Calculated properties

DFT-r2SCAN run on Sr6Ag5Zn in Cmmm finished: Drude plasma energy ħΩ_p = 4.71 eV, RMS Fermi velocity = 5.56 ×10⁵ m/s, figure of merit ρ_0λ = 13.3 ×10⁻¹⁶ Ω m², lowest Drude plasma frequency = 4.63 eV, largest principal plasma frequency = 4.79 eV, ρ_0λ along the best axis = 12.9 ×10⁻¹⁶ Ω m²
r2SCAN+rVV10 run on Ba2InBi2 in P4/mbm finished: K_0 = 32 GPa